DFT results

Formula  Space group  System  Theory  Remark  Result
Au8 Cu1 Sn2  C2/m  -  WC  doubtful: it includes the strain energy of another functional's geometry  formation energy 0.0 eV per atom
Rh2 Sc3 (0001)  P-3m1  film 16.6 angstroms in thickness  r²SCAN+rVV10  -  density of states within about 0.2 eV of the Fermi level 0.738 states/eV per atom
Fe2 Ni1 Te2  Ibam  -  rVV10  without LO-TO splitting  highest zone-center phonon frequency 362 cm⁻¹
As4 Ga1 In3 (11-20)  P3m1  film 4.2 angstroms in thickness  HISS+SOC  -  electron affinity 3.4 eV
Ag2 Al2 S2 Se1 Te1  P1  -  WC  -  calculated band gap 1.3 eV
I1 Np1 O1  P4/nmm  -  LDA+U  -  net magnetic moment 1.3 μB per atom
Al8 C3 N4  R-3m  manganese-for-aluminum substitution (next to 1 C and 3 N), on 1 of 24 sublattice sites  optPBE-vdW  -  density of states within about 0.4 eV of the Fermi level 0.129 states/eV per atom; spin polarisation near the Fermi level 51.63 %; largest spin moment on one atom 3.402 μB
Al5 Ni1 Pd4  P4/mmm  -  PBEsol  without LO-TO splitting  highest zone-center phonon frequency 367 cm⁻¹
B7 P1 Ta4  Pmm2  pair in the middle configuration  PET-OMat-S (machine-learned potential)  -  interaction energy of the pair (negative for attraction) -0.399 eV
Ba1 Cl1 O3 V1  Pnma  selenium-for-chlorine substitution, on 1 of 8 sublattice sites  r²SCAN+rVV10  -  calculated widest gap near the Fermi level 0.983 eV; calculated gap between filled and empty levels 0.983 eV
Ni6Ge2Si  P-62m  -  PBEsol  -  formation energy -0.5 eV per atom
Mo8 Nb2 W1 (001)  C2/m  film 13.6 angstroms in thickness  r2SCAN  -  work function 3.6 eV